cubic NaCl(100)/rhombohedral LiCoO2(10-14) stack by r2SCAN+rVV10 => work of separation 0.389 J/m², shortest distance across 2.52 Å, interface dipole -0.918 eV
R-3m KErS2(10-14) on Cmc21 BaMgF4(010) by r2SCAN+rVV10 => work of separation 0.766 J/m², shortest distance across 2.26 Å, interface dipole 0.551 eV
W(110) deposited on BaO(001) (rock salt type) by r2SCAN+rVV10 (remark: this method failed a lab check: a work of adhesion's change between two substrates) => work of separation 1.40 J/m², work of adhesion (at most twice the metal's surface energy) 1.40 J/m², contact angle 130 degrees
I-4 Ni3P(100) on Pm-3m SrTiO3(100) by r2SCAN+rVV10 (remark: this method failed a lab check: work of separation) => work of separation 1.53 J/m²
bcc W(110)/cubic CoSi2(110) stack, lattice match 2 by r2SCAN+rVV10 => work of separation 4.89 J/m², shortest distance across 2.51 Å, contact potential 0.136 eV
fcc Pt(100)/fluorite CaF2(111) stack by r2SCAN+rVV10 (remark: this method failed a lab check: work of separation) => work of separation 0.547 J/m²
Cr(110) on W2C(111) (ζ-Fe2N structure) by r2SCAN+rVV10 => work of separation 3.97 J/m², work of adhesion (at most twice the metal's surface energy) 3.97 J/m², contact angle 74.6 degrees, spacing 1.22 Å
cubic GaAs(110)/tetragonal CuBSe2(101) stack by r2SCAN+rVV10 => work of separation 0.836 J/m², shortest distance across 2.25 Å, interface dipole -0.0349 eV
cubic PdCu3(111)/α-B6O(10-11) stack by r2SCAN+rVV10 (remark: this method failed a lab check: work of separation) => work of separation 3.09 J/m²
Fm-3m SrF2(110) on Fd-3m ZnGa2O4(110) by r2SCAN+rVV10 => work of separation 0.910 J/m², shortest distance across 1.99 Å, interface dipole -1.65 eV
Fm-3m Au(111) on P-3m1 La2O3(0001) by r2SCAN+rVV10 (remark: this method failed a lab check: work of separation) => work of separation 0.803 J/m²
Im-3m Li(100) on Fm-3m CaO(100), fit 2 by r2SCAN+rVV10 (remark: this method failed a lab check: work of separation) => work of separation 0.794 J/m²
Fm-3m Pb(100) on Fm-3m Th(100), fit 2 by r2SCAN+rVV10 => work of separation 2.01 J/m², shortest distance across 3.50 Å, contact potential 0.335 eV
Fe(110) on Ga2O3(010) (β-gallia structure) by r2SCAN+rVV10 (remark: this method failed a lab check: a work of adhesion's change between two substrates) => work of separation 2.68 J/m², work of adhesion (at most twice the metal's surface energy) 2.68 J/m², contact angle 93.3 degrees
antiperovskite Sr3BiN(110)/orthorhombic Si2N2O(110) stack by r2SCAN+rVV10 => work of separation 1.77 J/m², shortest distance across 1.72 Å, interface dipole -2.76 eV
hexagonal Ti(0001)/tetragonal Tb2O2Te(103) stack by r2SCAN+rVV10 (remark: this method failed a lab check: work of separation) => work of separation 2.14 J/m²